Crystal & Symmetry & System & Method & Remark & Result & lab value \\
\hline
Lu2In3Ga3 & Pmm2 & - & LAK & doubtful & D(E) averaged from about 0.2 eV below to about 0.2 eV above EF 0.350 states/eV per atom & - \\
AlB2As3 & P-3m1 & - & PET-OMAD-S+D3(BJ) (machine-learned potential) & - & volume per atom 15.7 Å^3/atom & - \\
GeTaVS6 & - & sheet, +6% uniaxial strain in its plane, at right angles to a shortest lattice vector, other dimensions held & LDA & - & CBM depth below vacuum 5.70 eV & - \\
SnHfSiO6 & P2 & +3% uniaxial strain along [010] & LDA & - & a 5.477 angstrom; lattice parameter b 6.469 angstrom; lattice parameter c 5.607 angstrom; density 3.957 g cm⁻³; avg. NN distance rNN 1.752 angstrom; shortest center-to-vertex distance in the O coordination polyhedron 1.619 angstrom & - \\
PbSn & P4/mmm, tetragonal & - & r²SCAN & doubtful & D(E) averaged from about 0.2 eV below to about 0.2 eV above EF 0.571 states/eV per atom; mean Fermi velocity ⟨vF⟩ 12.35 10⁵ m/s & - \\
Pb4SnS3Te2 & I4mm, tetragonal & - & SevenNet-l3i5 (machine-learned potential) & without LO-TO splitting & highest phonon wavenumber at q = 0 (without LO–TO splitting) 226 cm⁻¹ & - \\
NbVSe4 & P-6m2, hexagonal & - & LDA & - & heat of formation -0.78 eV per atom & - \\
LiPdO6Cl & P312, trigonal & - & PBE & - & volume per atom 10.8 Å^3/atom & - \\
PbZrTe3 & P6_3/mmc, hexagonal & - & PBE & doubtful & D(E) averaged from about 0.2 eV below to about 0.2 eV above EF 0.430 states/eV per atom & - \\
Hf2Zr2NbN5 & R3m, rhombohedral & (0001)-plane biaxial strain: -4.5% & SevenNet-0 (machine-learned potential) & - & volume per atom 11.4 Å^3/atom & - \\
Mn2Ni3Zn & P4/mmm, tetragonal & - & PBEsol & - & volume per atom 11.7 Å^3/atom & - \\
Ba2SrTi3O9 & Cmmm, orthorhombic & uniaxial strain ε = +1.2% along [100] & rigid-ion Morse (force field) & - & total energy per atom referenced to zero strain 1.301 meV/atom; uniaxial stress (+ tensile, − compressive) 2.740 GPa & - \\
aluminum antimonide & - & - & PET-OMat-S (machine-learned potential) & - & theoretical Vickers hardness (Hv, empirical model) 4.263 GPa; longitudinal wave velocity of the polycrystalline aggregate 4.612 km/s; polycrystalline shear wave velocity 2.629 km/s; θD from elastic constants 279.2 K & microindentation hardness = 400 kgf/mm² (zinc blende, 20 g load, PMT-3 microhardness tester), longitudinal speed of sound = 4.85 km/s (298 K), transverse speed of sound = 2.84 km/s, Debye temperature = 292 K (zincblende, 300 K) \\
Al4B4N4As3P & P-6m2, hexagonal & (0001)-plane biaxial strain: +4.5% & PBE+D3(BJ) & - & mean biaxial stress (tension positive) 20.23 GPa & - \\
NiCu5 & C2/m & - & PBEsol & - & volume per atom 11.1 Å^3/atom & - \\
tantalum & I4/mmm, tetragonal & - & PBE & - & D(E) averaged from about 0.4 eV below to about 0.4 eV above EF 1.188 states/eV per atom; highest Gamma-point phonon wavenumber of the calculated cell 151.8 cm⁻¹ & - \\
PbSnI4 & R-3m, rhombohedral & (0001)-plane biaxial strain: +1% & rev-vdW-DF2 & - & out-of-plane strain normal to (0001) -0.921 % & - \\
Tl2BiSbTe4 & C2/m, monoclinic & - & RPBE & - & theoretical energy gap 0.16 eV & - \\
TiTaO4 & P-42_1m, tetragonal & (001)-plane biaxial strain: -0.75% & r²SCAN & - & highest spin magnetic moment among all atomic sites 0.801 μB; total energy per atom referenced to zero strain 1.610 meV/atom; mean biaxial stress (tension positive) -2.803 GPa & - \\
Ge3As4 & I-43d, cubic & (001)-plane biaxial strain: +1.6% & r²SCAN & doubtful: differences from other cells or methods may come from unequal k-meshes, smearings or other settings; without LO-TO splitting & highest phonon wavenumber at q = 0 (without LO–TO splitting) 267 cm⁻¹ & - \\
YSbTe4 & P-6m2, hexagonal & external pressure of 1.5 GPa & PBE & - & volume per atom 32.4 Å^3/atom & - \\
potassium tetrafluoroindate & I-4m2, tetragonal & - & revPBE & - & heat of formation -2.42 eV per atom & - \\
GeSi11 & Pmm2, orthorhombic & - & GW (G0W0@PBE) & - & theoretical minimum direct band gap 1.123 eV & - \\
Re2Al & I4/mmm, tetragonal & - & RPBE & - & D(E) averaged from about 0.2 eV below to about 0.2 eV above EF 0.449 states/eV per atom; mean Fermi velocity ⟨vF⟩ 4.870 10⁵ m/s & - \\